Simulation summary

When hole-type charge carriers in alpha-zirconium nitride iodide is calculated with HSE06 + SOC, the Seebeck coefficient at 600 K (doping 1e+18 per cm³) is 548 μV/K, the Seebeck coefficient at 600 K (doping 1e+19 per cm³) is 353 μV/K, the Seebeck coefficient at 600 K (doping 1e+20 per cm³) is 188 μV/K and the Seebeck coefficient at 600 K (doping 1e+21 per cm³) is 115 μV/K.

When Sr2ZnRuO6 (space group C2/m) is calculated with r2SCAN (remark: has imaginary modes; without LO-TO splitting), the highest zone-center phonon is 749 cm-1.

We ran r2SCAN on wurtzite MgSe (space group P63mc) and found that its band gap's slope at 300 K is -1.03 meV/K, its band gap's zero point shift is -191 meV, its band gap's shift at 300 K is -408 meV, its band gap's change from 0 to 300 K is -217 meV and its mean electronic permittivity is 4.20. When MgSe (rock salt, Fm-3m) is measured, the electronic permittivity is 5.9.

When holes in NiRhAs (space group P4/nmm) is calculated with r2SCAN + SOC (remark: The undoped crystal's own electrons and holes change the coefficient by 10 μV/K or more up to 10²¹ per cm³ at 300 K, up to 10²¹ at 600 K and up to 10²¹ at 900 K, and the second set's often at heavier doping and lower temperature too. Those values, of which some even have their sign reversed, hang on the overlap, and on giving electrons and holes the same relaxation time. r2SCAN can close a real gap. HSE06 gives these bands no gap), the Seebeck coefficient at 900 K (doping 1e+18 per cm³) is -15 μV/K, the Seebeck coefficient at 900 K (doping 1e+19 per cm³) is -15 μV/K, the Seebeck coefficient at 900 K (doping 1e+20 per cm³) is -15 μV/K and the Seebeck coefficient at 900 K (doping 1e+21 per cm³) is -15 μV/K.

When holes in monoclinic LiYO2 (space group P21/c) is calculated with HSE06 + SOC, the highest power factor over relaxation time (300 K) is 39 ×10¹⁰ W/(m K² s), the highest power factor over relaxation time (600 K) is 50 ×10¹⁰ W/(m K² s) and the highest power factor over relaxation time (900 K) is 51 ×10¹⁰ W/(m K² s).

When HfTi5N5 (space group C2/m) is calculated with r2SCAN, the highest phonon frequency is 711 cm-1, the mean phonon frequency is 375 cm-1, the Debye temperature of the mean phonon frequency is 720 K, the widest phonon gap is 74 cm-1, the zero point energy is 69.8 meV/atom and the isochoric specific heat at 298 K is 0.423 J/(g K).

When thulium oxyiodide (TmOI) (space group P4/nmm) (300 K) is calculated with r2SCAN+rVV10, the median speed (heat carriers along the worst direction) is 1.2 km/s and the median lifetime (heat carriers along the worst direction) is 46 ps.

We ran r2SCAN+rVV10 on downeyite (selenium dioxide) and found that its mean on site force constant (Se) is 482 N/m and its mean on site force constant (O) is 242 N/m.